{"formula": "Y₂Ir₃Ge₅", "sg": "Ibam", "case": "r2SCAN structure, axes c < a < b", "xc": "HSE06 + Boltzmann transport with a constant mean free path", "remark": "not checked against measurements", "transverse orbital magnetoresistance Δρ/ρ (averaged over three axes, with field times mean free path at 100 T nm) [%]": 4.0, "transverse orbital magnetoresistance Δρ/ρ (averaged over three axes, with field times mean free path at 1000 T nm) [%]": 85, "longitudinal orbital magnetoresistance Δρ/ρ (averaged over three axes, with field times mean free path at 100 T nm) [%]": 1.9, "longitudinal orbital magnetoresistance Δρ/ρ (averaged over three axes, with field times mean free path at 1000 T nm) [%]": 23}
{"formula": "Nb₃Se₄", "sg": "P6₃/m", "case": "r2SCAN structure", "xc": "LAK + Boltzmann transport with a constant mean free path", "remark": "not checked against measurements", "transverse orbital magnetoresistance Δρ/ρ (averaged over three axes, with field times mean free path at 100 T nm) [%]": 1.4, "transverse orbital magnetoresistance Δρ/ρ (averaged over three axes, with field times mean free path at 1000 T nm) [%]": 54, "longitudinal orbital magnetoresistance Δρ/ρ (averaged over three axes, with field times mean free path at 100 T nm) [%]": 0.80, "longitudinal orbital magnetoresistance Δρ/ρ (averaged over three axes, with field times mean free path at 1000 T nm) [%]": 27}
{"formula": "HfIrGe", "sg": "Pnma", "case": "r2SCAN structure, axes b < a < c", "xc": "PBEsol + Boltzmann transport with a constant mean free path", "remark": "not checked against measurements", "transverse orbital magnetoresistance Δρ/ρ (averaged over three axes, with field times mean free path at 100 T nm) [%]": 1.0, "transverse orbital magnetoresistance Δρ/ρ (averaged over three axes, with field times mean free path at 1000 T nm) [%]": 34, "longitudinal orbital magnetoresistance Δρ/ρ (averaged over three axes, with field times mean free path at 100 T nm) [%]": 0.76, "longitudinal orbital magnetoresistance Δρ/ρ (averaged over three axes, with field times mean free path at 1000 T nm) [%]": 19}
{"formula": "LuAuGe", "sg": "P6₃mc", "case": "r2SCAN structure", "xc": "HSE06 + Boltzmann transport with a constant mean free path", "remark": "not checked against measurements", "transverse orbital magnetoresistance Δρ/ρ (averaged over three axes, with field times mean free path at 100 T nm) [%]": 2.5, "transverse orbital magnetoresistance Δρ/ρ (averaged over three axes, with field times mean free path at 1000 T nm) [%]": 130, "longitudinal orbital magnetoresistance Δρ/ρ (averaged over three axes, with field times mean free path at 100 T nm) [%]": 0.46, "longitudinal orbital magnetoresistance Δρ/ρ (averaged over three axes, with field times mean free path at 1000 T nm) [%]": 10}
{"formula": "Ta₅Sb₄", "sg": "I4/m", "case": "r2SCAN structure", "xc": "r2SCAN + Boltzmann transport with a constant mean free path", "remark": "not checked against measurements", "transverse orbital magnetoresistance Δρ/ρ (averaged over three axes, with field times mean free path at 100 T nm) [%]": 3.1, "transverse orbital magnetoresistance Δρ/ρ (averaged over three axes, with field times mean free path at 1000 T nm) [%]": 84, "longitudinal orbital magnetoresistance Δρ/ρ (averaged over three axes, with field times mean free path at 100 T nm) [%]": 2.4, "longitudinal orbital magnetoresistance Δρ/ρ (averaged over three axes, with field times mean free path at 1000 T nm) [%]": 55}
{"formula": "Pt₂Si₃", "sg": "P6₃/mmc", "case": "r2SCAN structure", "xc": "HSE06 + Boltzmann transport with a constant mean free path", "remark": "not checked against measurements", "transverse orbital magnetoresistance Δρ/ρ (averaged over three axes, with field times mean free path at 100 T nm) [%]": 1.3, "transverse orbital magnetoresistance Δρ/ρ (averaged over three axes, with field times mean free path at 1000 T nm) [%]": 32, "longitudinal orbital magnetoresistance Δρ/ρ (averaged over three axes, with field times mean free path at 100 T nm) [%]": 0.41, "longitudinal orbital magnetoresistance Δρ/ρ (averaged over three axes, with field times mean free path at 1000 T nm) [%]": 8.1}
{"formula": "Ti₂Ga₃", "sg": "P4/m", "case": "r2SCAN structure", "xc": "PBEsol + Boltzmann transport with a constant mean free path", "remark": "not checked against measurements", "transverse orbital magnetoresistance Δρ/ρ (averaged over three axes, with field times mean free path at 100 T nm) [%]": 2.2, "transverse orbital magnetoresistance Δρ/ρ (averaged over three axes, with field times mean free path at 1000 T nm) [%]": 57, "longitudinal orbital magnetoresistance Δρ/ρ (averaged over three axes, with field times mean free path at 100 T nm) [%]": 0.84, "longitudinal orbital magnetoresistance Δρ/ρ (averaged over three axes, with field times mean free path at 1000 T nm) [%]": 20}
{"formula": "Al₂Y", "sg": "Fd-3m", "case": "r2SCAN structure", "xc": "HSE06 + Boltzmann transport with a constant mean free path", "remark": "not checked against measurements", "transverse orbital magnetoresistance Δρ/ρ (averaged over three axes, with field times mean free path at 100 T nm) [%]": 2.0, "transverse orbital magnetoresistance Δρ/ρ (averaged over three axes, with field times mean free path at 1000 T nm) [%]": 50, "longitudinal orbital magnetoresistance Δρ/ρ (averaged over three axes, with field times mean free path at 100 T nm) [%]": 1.1, "longitudinal orbital magnetoresistance Δρ/ρ (averaged over three axes, with field times mean free path at 1000 T nm) [%]": 15}
{"formula": "LaOs₂B₂", "sg": "Fddd", "case": "r2SCAN structure, axes a < b < c", "xc": "PBEsol + Boltzmann transport with a constant mean free path", "remark": "not checked against measurements", "transverse orbital magnetoresistance Δρ/ρ (averaged over three axes, with field times mean free path at 100 T nm) [%]": 1.6, "transverse orbital magnetoresistance Δρ/ρ (averaged over three axes, with field times mean free path at 1000 T nm) [%]": 42, "longitudinal orbital magnetoresistance Δρ/ρ (averaged over three axes, with field times mean free path at 100 T nm) [%]": 0.55, "longitudinal orbital magnetoresistance Δρ/ρ (averaged over three axes, with field times mean free path at 1000 T nm) [%]": 11}
{"formula": "YRuGa₃", "sg": "Pm-3m", "case": "r2SCAN structure", "xc": "HSE06 + Boltzmann transport with a constant mean free path", "remark": "not checked against measurements", "transverse orbital magnetoresistance Δρ/ρ (averaged over three axes, with field times mean free path at 100 T nm) [%]": 2.3, "transverse orbital magnetoresistance Δρ/ρ (averaged over three axes, with field times mean free path at 1000 T nm) [%]": 45, "longitudinal orbital magnetoresistance Δρ/ρ (averaged over three axes, with field times mean free path at 100 T nm) [%]": 0.87, "longitudinal orbital magnetoresistance Δρ/ρ (averaged over three axes, with field times mean free path at 1000 T nm) [%]": 12}
{"formula": "anti-post-perovskite V₃PN", "case": "r2SCAN structure, axes a < c < b", "xc": "LAK + Boltzmann transport with a constant mean free path", "remark": "not checked against measurements", "transverse orbital magnetoresistance Δρ/ρ (averaged over three axes, with field times mean free path at 100 T nm) [%]": 1.6, "transverse orbital magnetoresistance Δρ/ρ (averaged over three axes, with field times mean free path at 1000 T nm) [%]": 42, "longitudinal orbital magnetoresistance Δρ/ρ (averaged over three axes, with field times mean free path at 100 T nm) [%]": 0.50, "longitudinal orbital magnetoresistance Δρ/ρ (averaged over three axes, with field times mean free path at 1000 T nm) [%]": 12}
{"formula": "Nb₇As₄", "sg": "C2/m", "case": "r2SCAN structure, axes b < c < a", "xc": "r2SCAN + spin-orbit coupling + Boltzmann transport with a constant mean free path", "remark": "not checked against measurements", "transverse orbital magnetoresistance Δρ/ρ (averaged over three axes, with field times mean free path at 100 T nm) [%]": 5.4, "transverse orbital magnetoresistance Δρ/ρ (averaged over three axes, with field times mean free path at 1000 T nm) [%]": 110, "longitudinal orbital magnetoresistance Δρ/ρ (averaged over three axes, with field times mean free path at 100 T nm) [%]": 3.1, "longitudinal orbital magnetoresistance Δρ/ρ (averaged over three axes, with field times mean free path at 1000 T nm) [%]": 50}
{"formula": "V₃CP", "sg": "Cmcm", "case": "r2SCAN structure, axes a < c < b", "xc": "r2SCAN + Boltzmann transport with a constant mean free path", "remark": "not checked against measurements", "transverse orbital magnetoresistance Δρ/ρ (averaged over three axes, with field times mean free path at 100 T nm) [%]": 1.8, "transverse orbital magnetoresistance Δρ/ρ (averaged over three axes, with field times mean free path at 1000 T nm) [%]": 43, "longitudinal orbital magnetoresistance Δρ/ρ (averaged over three axes, with field times mean free path at 100 T nm) [%]": 0.83, "longitudinal orbital magnetoresistance Δρ/ρ (averaged over three axes, with field times mean free path at 1000 T nm) [%]": 17}
{"formula": "A15 Nb₃Ga", "case": "r2SCAN structure", "xc": "PBEsol + Boltzmann transport with a constant mean free path", "remark": "not checked against measurements; the lattice has imaginary phonons at 295 K in one or more functionals", "transverse orbital magnetoresistance Δρ/ρ (averaged over three axes, with field times mean free path at 100 T nm) [%]": 3.5, "transverse orbital magnetoresistance Δρ/ρ (averaged over three axes, with field times mean free path at 1000 T nm) [%]": 73, "longitudinal orbital magnetoresistance Δρ/ρ (averaged over three axes, with field times mean free path at 100 T nm) [%]": 1.2, "longitudinal orbital magnetoresistance Δρ/ρ (averaged over three axes, with field times mean free path at 1000 T nm) [%]": 12}
{"formula": "Li₂La₂Ge₃", "sg": "Cmcm", "case": "r2SCAN structure, axes a < c < b", "xc": "r2SCAN + Boltzmann transport with a constant mean free path", "remark": "not checked against measurements", "transverse orbital magnetoresistance Δρ/ρ (averaged over three axes, with field times mean free path at 100 T nm) [%]": 9.7, "transverse orbital magnetoresistance Δρ/ρ (averaged over three axes, with field times mean free path at 1000 T nm) [%]": 240, "longitudinal orbital magnetoresistance Δρ/ρ (averaged over three axes, with field times mean free path at 100 T nm) [%]": 4.3, "longitudinal orbital magnetoresistance Δρ/ρ (averaged over three axes, with field times mean free path at 1000 T nm) [%]": 42}
{"formula": "AlB2-type yttrium diboride", "case": "r2SCAN structure", "xc": "HSE06 + Boltzmann transport with a constant mean free path", "remark": "not checked against measurements", "transverse orbital magnetoresistance Δρ/ρ (averaged over three axes, with field times mean free path at 100 T nm) [%]": 0.31, "transverse orbital magnetoresistance Δρ/ρ (averaged over three axes, with field times mean free path at 1000 T nm) [%]": 17, "longitudinal orbital magnetoresistance Δρ/ρ (averaged over three axes, with field times mean free path at 100 T nm) [%]": 0.094, "longitudinal orbital magnetoresistance Δρ/ρ (averaged over three axes, with field times mean free path at 1000 T nm) [%]": 6.3}